formula & space group & system & theory & remark & result \\
\hline
(101)-oriented alpha-cristobalite SiO2 with a silanol number of 4.9 OH/nm2 (all single silanols) & - & reaction O-AlMe(OiPr)* + NH2 → O-Al(OiPr)(CH2)* + NH3 (hydrogen abstraction by a radical; following O-H* + AlMe2(OiPr) → O-AlMe(OiPr)* + CH4; the grafted Al is bonded to one O and one OH of the surface), calculated in a cell of 1.63 square nanometers & HSE06-D3(BJ)//r2SCAN+rVV10 & not checked against measurements & adsorption energy before reaction (negative if bound) -0.75 eV \\
post-reaction complex for the gas-phase ligand metathesis Pt(CH3)2F4 + Al(CH3)3 → Pt(CH3)3F3 + Al(CH3)2F & - & singlet spin state & ωB97M-V//ωB97X-D3(BJ) & not checked against measurements & enthalpy at 298 K relative to the separated reactants -398.4 kJ/mol \\
IrAl intermetallic & Pm-3m, No. 221 & Nb substituting for Ir at the (110) antiphase boundary, displacement vector 1/2[1-11], after lateral displacement from the ideal structure & DFT-r2SCAN & - & magnetic moment of Nb (on the site nearest the fault plane) 0.24 μB \\
N-doped amorphous Ga-Zn-O (one N_O, Ga:Zn = 1:2) & - & parent site O, CN = 3: Ga 1.77 Å, Zn 1.90 Å, Zn 1.96 Å, Fermi level: CBM, references: ½N2, ½O2 & DFT-HSE06 & a learned potential made the glass; not checked against measurements, and a related check on crystals missed; a single hole may be bound too weakly; one site in one model & formation energy (charge 0) 4.59 eV \\